Calculated properties

compound	space group	case	functional	remark	result
Ti3Ir2NiGaSi2	Amm2	-	r2SCAN	-	bulk modulus 202 GPa
C15 NbCo2	Fd-3m	-	PBEsol	-	density of states within about 0.4 eV of the Fermi level 1.512 states/eV per atom
YGe3	Cmcm	(110) surface, 11.8 Å film	HSE06	-	density of states within about 0.2 eV of the Fermi level 0.336 states/eV per atom
Zr3Zn4In2	C2/m	(110) surface, 7.9 Å film	PBEsol	-	work function 4.23 eV
(010)-oriented ZnSnPSb surface	Cc	12.7 Å thick	vdW-DF-C09	-	ionization potential 4.76 eV
HgTe	P3221	Mo substitutional on Hg (Mo_Hg), 1 in every 12 substituted	r2SCAN+rVV10	doubtful: the moment doesn't fit the electron count, so bands are partly filled on this k-mesh	net spin moment of the cell 2.222 μB; largest spin moment on one atom 2.208 μB
Ba2LaTaO6	R-3	Lu substitutional on Ba (Lu_Ba), 1 in every 8 substituted	r2SCAN	-	substitution energy 1.69 eV
AuAg4In	Cmmm	(100) surface, 8.2 Å film	PBEsol	-	surface energy 1.07 J/m2